In2AlGa5P6As2 (Pm) was studied in DFT (r2SCAN), where its mean distance from the As site to its 4 nearest neighbours equals 2.444 Å.
Within DFT (r2SCAN), ordered Ga0.75Al0.25As (Cm) is found to have a mean distance from the As site to its 4 nearest neighbours of 2.456 Å.
Within DFT-PBEsol, AsSbSeTe2 (C2) is found to have a mean distance from the As site to its 4 nearest neighbours of 2.770 Å.